Calculated properties

At the r2SCAN+rVV10//rev-vdW-DF2 level, Al(dmap) adsorbed on Al/Ni-terminated NiAl(110) precovered with 3.2 Al(CH3) per nm² (0.94 nm² cell, dmap: 1-dimethylamino-2-propoxide) (remark: the same calculation in rev-vdW-DF2 missed its lab check on clean surfaces) shows a ΔE_form, energy zero set by solid Al and CH4, H2O, NH3 and H2 gases of 2.17 eV and a ΔΔE_ads vs. clean surface (positive = weaker binding) of -0.09 eV.
At the CCSD(T) with measured sublimation enthalpies level, the reaction Ir(hfac)(CO)2(g) + O2(g) → Ir(s) + CF3CHO(g) + 3/2 CF2O(g) + 7/2 CO(g) (hfac: hexafluoroacetylacetonate) shows a change in enthalpy on reaction, ΔH, at 298 K of -1.83 eV.
At the r2SCAN + harmonic transition-state theory level, migration of the Br interstitial in Ti2N [P42/mnm] (in the fastest direction, along [001], under 1 bar of Br2, as if the solution stayed dilute and no compound formed) (remark: not checked against measurements; the small cell strains the saddle, raising its energy; one saddle of the network is mostly a move of host atoms, with an assumed prefactor; rough, as the barrier is comparable to kT) shows a log₁₀[Φ/(atoms m⁻¹ s⁻¹)] at 100 °C of -37.2, a log₁₀[Φ/(atoms m⁻¹ s⁻¹)] at 400 °C of -13.2 and a log₁₀[Φ/(atoms m⁻¹ s⁻¹)] at 800 °C of -2.0.
At the rev-vdW-DF2 level, an ordered monolayer of the carboxylic acid C12H25NO2 (R-COOH → RCOO* + H*, R = 11-aminoundecyl, H* on a surface anion) on bare m-ZrO2(-111) surface (4.51 molecules per nm², 2 per cell) (remark: this kind of calculation missed its lab check) shows a d_SAM (top uncoated-surface atom to top adsorbate atom, excl. H) of 13.1 Å.